According to r²SCAN, the (010) surface of HfTaNbC3 (Imm2) (6.7 Å film) has an electronic density of states near the Fermi level (within about 0.2 eV) of 0.261 states/eV per atom.